Computed values

Within r²SCANh, alpha-strontium hafnium selenide is found to have a theoretical smallest direct gap of 1.09 eV, a theoretical band-gap energy (incl. SOC) of 1.04 eV, a theoretical density of 6.45 g cm⁻³ and a formation energy with respect to competing phases of 16 meV atom⁻¹.

Within HSE06, monoclinic GdMoO₅ [No. 14] is found to have a theoretical smallest direct gap of 3.88 eV and a theoretical band-gap energy (incl. SOC) of 3.76 eV.